DFT results

We ran PBEsol on HSE06 geometries on Mg on In's site next to Ti on In's site in bixbyite In2O3 (Ia-3) (charge +1, spin 1/2, on the In site with 6 O at a mean 2.18 Å and the In site with 6 O at a mean 2.19 Å, about C1 symmetry, nucleus: In with 5 O at 2.10 to 2.20 Å, 2.63 Å from the atom with the most spin) (remark: a lower, rearranged state exists) and found that its e²Qq/h of ¹¹⁵In is 159 MHz and its net unpaired spin inside the atomic Voronoi polyhedron is 0.001 electrons.